First-principles data

Formula  Symmetry  Functional  Result
WSc6Te2  P-62m  r²SCAN  average volume per atom 23.0 Å³ per atom
SrZrO3  P4/mbm  r²SCAN  Zr quadrupolar coupling constant CQ (absolute value) 1.61 MHz; highest zero-field quadrupole resonance frequency of the Zr nuclei 0.484 MHz